the second intermediate in the aqueous cleavage of the Si-N bond of Si(NH2)F2-N(SiH3)2 (a cluster model of silicon nitride) by HF2⁻ with NH4⁺, 3 further explicit waters, etchant at 1 mol/L, its parts already together, associative path; at this point: adduct / ωB97M-V/SMD//B3LYP-D4 / Si-N WBO (bond to leaving group) 0.79 / IAO-derived charge of the silicon center 1.94 e / partial charge on the leaving nitrogen from intrinsic atomic orbital analysis -1.32 e
diffusion of the Si self-interstitial along the coincidence interface of Si-terminated NiSi2(111) with N-terminated TiN(111), domain-matched at 7:12 surface unit cells, 10.9° twist, TiN carrying strains of -2.8% and -2.8% / r2SCAN (remark: this method missed its lab check; an idealized interface; the defect's lowest form includes an antisite, and might come apart) / minimum migration barrier over directions, relative to the bulk value 0.38 eV / migration barrier in the easiest direction minus the bulk's, plus the segregation energy -3.72 eV
monoclinic Ga2O3, F at the O position complexed with Li at the Ga position, charge 0, spin 1/2, on the Ga site with 4 O at a mean 1.84 Å and the O site with 3 Ga at a mean 1.91 Å, about C1 symmetry, nucleus: F with 1 Li at 1.93 Å and 2 Ga at 2.02 to 2.03 Å, part of the defect, 3.01 Å from the atom with the most spin / r2SCAN on HSE06 geometries (remark: in a test radical the isotropic part was over 25% off the all-electron value) / a_iso(¹⁹F) -2.56 MHz / ¹⁹F dipolar hyperfine coupling T (A∥ = A_iso + 2T) 4.30 MHz
CaF2 [Fm-3m], vacancy of Ca, net spin 1 μB at charge -1 and 0 μB at charge -2 / DD-r2SCAN (remark: one vibration describes it poorly; such values missed their lab check) / electron–phonon coupling strength (Huang–Rhys factor) in charge state -1, from the geometry of charge state -2 82 / ħΩ (charge -1, -1/-2 configuration coordinate) 28 meV / electron–phonon coupling strength (Huang–Rhys factor) in charge state -2, from the geometry of charge state -1 130 / ħΩ (charge -2, -1/-2 configuration coordinate) 30 meV / PL band width W(0 K) for electron capture by the -1 state 0.87 eV / free-to-bound emission linewidth at 0 K (hole capture in charge state -2) 0.58 eV
4H-SiC, vanadium at the Si position complexed with an interstitial H atom, Si(k) site, total magnetization 1 μ_B (q = -1) and 2 μ_B (q = -2) / DD-r2SCAN / charge-state transition level (1−/2−) referenced to the VBM 2.57 eV / charge-state transition level (1−/2−) under the CBM 0.94 eV
monoclinic ZrO2 [P2_1/c], Cl at the O position complexed with an O monovacancy, charge +2, spin 1/2, on the O site with 3 Zr at a mean 2.09 Å and the O site with 3 Zr at a mean 2.09 Å, about C1 symmetry, nucleus: Zr with 6 O at 2.05 to 2.27 Å, with the most spin / PBEsol on HSE06 geometries / net unpaired spin inside the atomic Voronoi polyhedron 0.225 electrons
SiH3OC(CH3)(CHC(CH3)(O))* → acac* + SiH3* on Rh(100), acac: acetylacetonate / optB88-vdW//rev-vdW-DF2 (remark: the same calculation in rev-vdW-DF2 missed its lab check; it probably has a faster way to split; only an estimate, as no saddle converged; a reactant or product has no intact minimum) / transition-state energy relative to the gas-phase reactant -1.13 eV
alpha-AlF3 (01-12), 6-fold coordinated site, reaction Al(SCH3)2* + F* → Al vacancy + AlF(SCH3)2(g) at a top Al atom (originally bonded to 6 F), 1.92 nm² supercell / rev-vdW-DF2//r2SCAN+rVV10 (remark: not checked against measurements) / energy required for desorption of the etch product 4.83 eV
Mo [Im-3m], Si-O pair (Si on Mo's site and interstitial O), 108-site supercell, 3.30 Å apart, sharing 2 host neighbours, O beside 4 Mo / RPBE on rescaled r2SCAN geometries (remark: not checked against measurements; the interaction reaches far, so further shells and periodic images may matter) / binding energy Eb (positive values indicate an attractive interaction) 0.143 eV
amorphous InGaZnO4 (cooled at 3 K/ps), O atom (of a hydroxyl; neighbours Ga at 1.85 Å (which has 4 O), Ga at 2.14 Å (5 O); H at 0.992 Å; 0.99 Å from the defect) at interstitial H (charge +1; as a hydroxyl; nearest metals Ga at 2.3 Å, Ga at 2.6 Å, In at 2.8 Å, In at 3.1 Å and In at 3.1 Å) / r2SCAN with half a core hole (remark: such values missed their lab check; a learned potential made the glass) / O K-edge XAS onset shift vs. the same atom in the defect-free structure 1.30 eV / O K-edge XANES centroid shift (same atom, with defect minus without) 1.07 eV
pristine Ni(111), ordered monolayer of the thiol C12H10S (R-SH → RS* + ½ H2, R = biphenyl-4-yl), Γ = 4.81 molecules nm⁻², 2/cell / BEEF-vdW on rev-vdW-DF2 geometries (remark: not checked against measurements; uncertain by about 0.2 μB) / spin moment of the ferromagnetic slab after coating minus that before -0.3 μB per molecule
otherwise clean adatom-reconstructed Si(111)-2×2 surface, reaction F* + H* → HF(g) (recombinative desorption) at an adatom and the nearest rest atom (Si-F and Si-H), 1.54 nm² supercell / r2SCAN+rVV10 / ΔZPE‡ -0.12 eV / change in zero-point energy on reaction to the separated products -0.05 eV